Calculated properties

MoAs$_{2}$ (010) surface [C2/m, monoclinic], 9.8-Å-thick slab by GAM (remark: doubtful: it includes the strain energy of another functional's geometry) => γ$_{surf}$ 1.12 J/m^2
Ir$_{3}$Co$_{4}$Pt (110) surface [P4mm, tetragonal], 9.3-Å-thick slab by r²SCAN => γ$_{surf}$ 2.57 J/m^2
K$_{2}$NiCl$_{4}$ (001) surface [I4/mmm, tetragonal], 15.0-Å-thick slab by HSE06 => γ$_{surf}$ 0.10 J/m^2
SrScCuTe$_{3}$ (010) surface [P2$_{1}$/m, monoclinic], 8.4-Å-thick slab by MS1 (remark: doubtful: it includes the strain energy of another functional's geometry) => γ$_{surf}$ 0.49 J/m^2
Sc3Pt3CuGe2 [P-62m], (10-10) surface, 11.4 Å film by HSE06 (remark: doubtful: it includes the strain energy of another functional's geometry) => γ$_{surf}$ 1.86 J/m^2
La$_{3}$Pt$_{4}$Ge$_{2}$ (110) surface [C2/m, monoclinic], 8.0-Å-thick slab by GGA-PBEsol => γ$_{surf}$ 1.27 J/m^2
alpha-NaHg (001) surface, 10.3-Å-thick slab by PET-OMat-S (machine-learned potential) => γ$_{surf}$ 0.25 J/m^2
NbCrTe$_{5}$ (010) surface [P2$_{1}$/m, monoclinic], 9.6-Å-thick slab by TM (remark: doubtful: it includes the strain energy of another functional's geometry) => γ$_{surf}$ 0.82 J/m^2
ZrIr$_{4}$Sn$_{6}$ (001) surface [I$\bar{4}$2m, tetragonal], 9.6-Å-thick slab by SOGGA (remark: doubtful: it includes the strain energy of another functional's geometry) => γ$_{surf}$ 1.24 J/m^2
TaPd6Cu5 [Cmmm], (010) surface, 17.6 Å film by r²SCAN => γ$_{surf}$ 1.60 J/m^2
Au$_{4}$Si (110) surface [I$\bar{4}$2m, tetragonal], 15.9-Å-thick slab by MS0 (remark: doubtful: it includes the strain energy of another functional's geometry) => γ$_{surf}$ 0.93 J/m^2
Ti$_{4}$CoCu$_{3}$ (100) surface [I4mm, tetragonal], 8.6-Å-thick slab by EAM (force field) => γ$_{surf}$ 1.55 J/m^2
TaMo$_{6}$ (10$\bar{1}$1) surface [R$\bar{3}$m, rhombohedral], 7.6-Å-thick slab by EAM (force field) => γ$_{surf}$ 2.66 J/m^2
InGaTe3 [Cc], (010) surface, 12.8 Å film by PET-OMat-S+D3(BJ) (machine-learned potential) => γ$_{surf}$ 0.39 J/m^2
TaWMo$_{2}$ (010) surface [Imm2, orthorhombic], 6.7-Å-thick slab by r²SCAN+SOC (remark: doubtful: it includes the strain energy of another functional's geometry) => γ$_{surf}$ 3.27 J/m^2
Sn$_{2}$Ge$_{3}$C (11$\bar{2}$0) surface [P3m1, trigonal], 7.9-Å-thick slab by r²SCAN => γ$_{surf}$ 0.76 J/m^2